Calculated properties

a mean-field microkinetic model on rev-vdW-DF2 (worse than guessing on published processes) run on thermal W ALD on a W(110) surface with Cp2WH2 as precursor and N2H4 as co-reactant, doses: 10 Pa for 2 s then 100 Pa for 10 s, with 5 s purges (remark: this model missed its lab check; the precursor already loosens a ligand as it lands; the model has no sink for the precursor's carbon, so any that stays limits growth; saturation is unsure, as dense layers rebuild the surface; no growth of W, with solid WC favoured; that may be false, as this functional puts deposition too far uphill) finished: net W atom uptake per ALD cycle at 400 °C = 0.011 atoms/nm²